{"compound": "La2Pd2Au3", "space_group": "C2/m", "method": "PBEsol", "volume [Å³ per atom]": 20.9}
{"compound": "MnFeB3", "space_group": "Cmcm", "method": "PBEsol", "magnetic moment [μB per atom]": 0.54}